| compound | system | functional | weight of Cl-centered 3p orbitals in the fragmented anion's excess-electron orbital [%] | weight of Sn-centered 5s orbitals in the fragmented anion's excess-electron orbital [%] | weight of Sn-centered 5p orbitals in the fragmented anion's excess-electron orbital [%] | weight of C-centered 2p orbitals in the fragmented anion's excess-electron orbital [%] | root-mean-square (RMS) radius of the attached electron's orbital in the fragmented anion [Å] |
|---|---|---|---|---|---|---|---|
| gaseous Sn(allyl)Cl3 | name: (allyl)trichlorotin | ωB97M-V//ωB97X-D3(BJ) | 40 | 30 | 20 | 8 | 2.4 |